Simulation summary

Ca$_{2}$ScTaO$_{6}$ in P2$_{1}$/c, no. 14; DD-r²SCANH with spin-orbit coupling; calculated band gap: 6.34 eV
La$_{4}$BC$_{4}$N in Pm, no. 6; DFT (PBE); ρ: 6.24 g cm⁻³; formation energy with respect to competing phases: 59 meV per atom; cohesive energy (E$_{coh}$): 6.39 eV/atom; density of states at the Fermi energy: 0.39 per eV per atom
Ba$_{2}$Au$_{2}$GeSi in P$\bar{6}$m2, no. 187; PBEsol with the coupling to phonons; electronic specific heat coefficient γ: 20.49 mJ/(mol K²)
SnGeTeI2 in P3m1; r²SCAN+rVV10; net spin moment: 0.00 μB/atom
YOBr (yttrium oxide bromide) in P4/nmm, no. 129; r2SCAN meta-GGA; low-frequency dielectric constant: 12.6
Cs$_{3}$Ge$_{2}$Cl$_{7}$ in I4/mmm, no. 139; r²SCAN+rVV10; ρ: 3.51 g cm⁻³; formation energy with respect to competing phases: 18 meV per atom; cohesive energy (E$_{coh}$): 3.34 eV/atom
Rb2CuTaS4 in Fddd, gap: HSE06; the Bethe-Salpeter equation (on r²SCAN's bands); BSE binding energy of the lowest singlet exciton: 1.055 eV; splitting between the lowest singlet and the lowest bright exciton: 158 meV; offset above S$_{1}$ of the lowest singlet exciton that is not optically dark: 2 meV; total oscillator strength f$_{tot}$ of the first bright exciton: 0.14 per nm³; oscillator strength f of the lowest-energy bright exciton, maximized over light polarization: 0.4 per nm³; exciton singlet–triplet splitting: 202.6 meV
Cu2ZrSI4 in I4/m; HSE06 hybrid DFT; calculated band gap: 1.36 eV
Ag$_{2}$PdCl$_{6}$ in P$\bar{3}$1m, no. 162; r2SCAN meta-GGA; m$_{h}$* along the heaviest direction: 1.41 mₑ; VB1–VB2 splitting at the VBM: 0.24 eV; largest effective mass of either carrier type along any direction: 1.41 mₑ; max(m*$_{DOS}$,e, m*$_{DOS}$,h): 2.73 mₑ
1T-stannic selenide; r2SCAN meta-GGA; n-type S²σ along the optimal axis normalised to the polycrystalline value: 1.29
InSeCl (indium selenochloride) in R3m, no. 160; HSE06+D3; formation energy per atom: -0.91 eV/atom
BaPtZn$_{4}$ in P$\bar{6}$m2, no. 187; r²SCAN+rVV10, for the best-conducting or the mean polarisation; energy of the first plasmon for the polarisation of highest conductivity or averaged over polarisations: 10.51 eV
Li$_{2}$Sn$_{2}$Ge in P4/mbm, no. 127; r2SCAN meta-GGA; formation energy per atom: -0.06 eV/atom
Ba$_{2}$HgSi in Fm$\bar{3}$m, no. 225; r2SCAN meta-GGA; calculated minimum direct band gap: 0.28 eV
Mg$_{2}$RhB$_{6}$ in Cmmm, no. 65; r2SCAN meta-GGA; formation energy per atom: -0.27 eV/atom
Li$_{4}$ZnTeO$_{6}$ in C2, no. 5; DD-r²SCANH with spin-orbit coupling; DD-r²SCANH direct–fundamental gap difference E$_{g}$,dir − E$_{g}$: 0.17 eV
Y$_{2}$SI$_{2}$ in R$\bar{3}$m, no. 166; r²SCAN+rVV10; ρ: 5.19 g cm⁻³; formation energy with respect to competing phases: -49 meV per atom; cohesive energy (E$_{coh}$): 4.81 eV/atom; density of states at the Fermi energy: 0.25 per eV per atom
BaCaGe in P4/nmm, temperature: 300, doping: 20; a relaxation time of 10 fs in r²SCAN with spin-orbit coupling; power factor S²σ at optimal electron doping at 300 K for a relaxation time of 10 fs: 2.4 μW/(cm K²); power factor S²σ at optimal hole doping at 300 K for a relaxation time of 10 fs: 6.4 μW/(cm K²)
CdGeN$_{2}$ (cadmium germanium nitride) in I$\bar{4}$2d, no. 122; r2SCAN meta-GGA (remark: without LO-TO splitting); highest Γ-point phonon frequency: 785 cm-1
Mo3SiP5 in P31m; r2SCAN meta-GGA; formation energy per atom: -0.42 eV/atom
Li$_{2}$SnO$_{2}$ in C2/c, no. 15; HSE06 hybrid DFT; calculated minimum direct band gap: 2.27 eV
ZrTiCH in P3m1, no. 156; r2SCAN meta-GGA; absorption length at 30.4 nm (TDDFT): 7.7 nm; absorption length at 58.4 nm (TDDFT): 15.7 nm; R(30.4 nm) from TDDFT: 3.3 %; R(58.4 nm) from TDDFT: 9.7 %
La2CI in P63/mmc; r2SCAN meta-GGA; r2SCAN resistivity of a square wire of width 8 nm at 300 K: 66.9 uOhm cm
SnGeI$_{4}$ in Pm, no. 6; a calculation of effective masses (r²SCAN on HSE06+D3's structure, without spin-orbit coupling); avg. m$_{h}$*: 0.47 mₑ; conduction-band density of states effective mass: 1.13 mₑ; electron effective mass in the lightest direction: 0.10 mₑ; largest principal value of the conduction-band effective mass tensor: 25.31 mₑ; CB to CB+1 separation ΔE at the CBM k-point: 0.38 eV; density of states effective mass of holes m$_{dh}$: 0.80 mₑ
YBe$_{2}$ in Fd$\bar{3}$m, no. 227; r2SCAN meta-GGA; formation energy per atom: 0.08 eV/atom
Li$_{4}$MnOF$_{4}$ in P4/nmm, no. 129; r²SCAN+U; volume: 8.9 Å3/atom
ScTiH$_{4}$ in P4/mmm, no. 123; r2SCAN meta-GGA; maximum magnetic moment on an individual atom: 0.56 Bohr magnetons; μ$_{0M}$: 0.00 T; absolute spin polarisation at the Fermi level: 0.0 %; energy by which FM order is favored over the best competing order: -58 meV per magnetic atom
NbOs in P4/mmm, no. 123; DFT (PBEsol); ρ: 14.92 g cm⁻³; density of states at the Fermi energy: 1.04 per eV per atom
NaPdSi in P4/nmm; r2SCAN meta-GGA; ρ: 4.36 g cm⁻³; formation energy with respect to competing phases: 53 meV per atom; cohesive energy (E$_{coh}$): 3.67 eV/atom; density of states at the Fermi energy: 0.28 per eV per atom
LaPdSi$_{3}$ in I4mm, no. 107; r2SCAN meta-GGA; energy width of the hyperbolic regime: 0.00 eV; metric chroma (C*): 1; L*: 79; red–green coordinate a*: 0.00; b* component in CIE L*a*b* color space: 1; smallest principal plasma frequency ħω_p: 2.71 eV
Ca2AgH6 in I4/mmm; r2SCAN meta-GGA; formation energy per atom: -0.34 eV/atom
Sr5Sn3TeBr14 in Imm2; r2SCAN meta-GGA; net spin moment: 0.00 μB/atom